DFT results

GGA-PBEsol run on Bi₂Sb₂TeSe₅, sheet finished: enthalpy of mixing from the two-dimensional end members BiSbTe₃ and BiSbSe₃ of the same structure type = 20.60 meV/atom